Computed values

r2SCAN+rVV10 predicts that a short-circuited metal-insulator-metal stack (metal: Al(111), insulator: wurtzite Al$_{0.67}$Sc$_{0.33}$N(0001)) (8 cation planes thick, ordered alloy with zigzag chains of the rarer cation, fcc Al strained to fit the film, abrupt single-domain model, polarized from bottom to top, with one N vacancy in the outermost layer at the top interface, one per 55 Å², neutral cell, planes counted from the interface that the polarization points away from) (remark: not checked against measurements; an electrode reconstructed) has an out-of-plane polar cation–anion displacement δ$_z$ in cation plane 1 of 0.48 Å, an out-of-plane polar cation–anion displacement δ$_z$ in cation plane 2 of 0.50 Å, an out-of-plane polar cation–anion displacement δ$_z$ in cation plane 3 of 0.50 Å, an out-of-plane polar cation–anion displacement δ$_z$ in cation plane 4 of 0.50 Å, an out-of-plane polar cation–anion displacement δ$_z$ in cation plane 5 of 0.50 Å and an out-of-plane polar cation–anion displacement δ$_z$ in cation plane 6 of 0.49 Å.
r2SCAN+rVV10 gives the short-circuited ZrN(111)/wz-Al$_{0.75}$Y$_{0.25}$N(0001)/ZrN(111) heterostructure with each electrode terminated by its Zr plane (8 cation layers thick, ordered alloy with zigzag minority-cation chains, rocksalt ZrN strained to match the film, abrupt interfaces, single domain, layers numbered from the interface the polarization points away from) (remark: not checked against measurements) an out-of-plane polar cation–anion displacement δ$_z$ in cation plane 1 of 0.73 Å, an out-of-plane polar cation–anion displacement δ$_z$ in cation plane 2 of 0.62 Å, an out-of-plane polar cation–anion displacement δ$_z$ in cation plane 3 of 0.60 Å, an out-of-plane polar cation–anion displacement δ$_z$ in cation plane 4 of 0.60 Å, an out-of-plane polar cation–anion displacement δ$_z$ in cation plane 5 of 0.60 Å and an out-of-plane polar cation–anion displacement δ$_z$ in cation plane 6 of 0.61 Å.